DFT results

r2SCAN run on amorphous InGaZnO4 (a-InGaZnO4), 12 non-hydroxyl O atoms (those within 4 Å of the defect) at interstitial H (charge +1; as a hydroxyl; nearest metals Ga at 2.3 Å, Zn at 2.5 Å, Zn at 2.5 Å, In at 2.6 Å and Zn at 2.7 Å) (remark: not checked against measurements; a learned potential made the glass; without the cell's charged background, about 0.2 eV higher per unit of positive charge) finished: mean initial-state O 1s binding-energy shift (relative to the same atoms without the defect) = 0.14 eV